{"formula": "RbBeI3", "sg": "C2/m", "xc": "MS1", "remark": "doubtful: it includes the strain energy of another functional's geometry", "energy of formation [eV per atom]": -1.13}
{"formula": "Co2Cu2Ni", "sg": "C2/m", "xc": "r2SCAN meta-GGA", "energy of formation [eV per atom]": 0.10}
{"formula": "Cd8Mg2SeSTe8", "sg": "P1", "xc": "r2SCAN meta-GGA", "energy of formation [eV per atom]": -0.71}
{"formula": "Tl2SeBr6", "sg": "I4/m", "xc": "r2SCAN+rVV10", "remark": "doubtful: it includes the strain energy of another functional's geometry", "energy of formation [eV per atom]": -0.75}
{"formula": "LaNiZn", "sg": "P-62m", "xc": "DFT (PBEsol)", "energy of formation [eV per atom]": -0.37}
{"formula": "Y3PdZn2", "sg": "P4/mmm", "xc": "r2SCAN+SOC", "energy of formation [eV per atom]": -0.58}
{"formula": "ordered Sb2S0.5Te2.5", "sg": "Pm", "xc": "HSE06+D3(BJ)", "energy of formation [eV per atom]": -0.14}
{"formula": "ScRu2CP", "sg": "Cmcm", "xc": "r2SCAN meta-GGA", "energy of formation [eV per atom]": -0.71}
{"formula": "BaSrZnSeO6", "sg": "F-43m", "xc": "RPA@r2SCAN", "energy of formation [eV per atom]": -2.02}
{"formula": "TaPt2SSe5", "sg": "Cm", "xc": "r2SCAN+D3(BJ)", "energy of formation [eV per atom]": -0.54}
{"formula": "Nb2TaMo2W4", "sg": "C2/m", "xc": "r2SCAN meta-GGA", "energy of formation [eV per atom]": -0.08}
{"formula": "SrMgSi4", "sg": "P6/mmm", "xc": "DFT (PBEsol)", "energy of formation [eV per atom]": -0.16}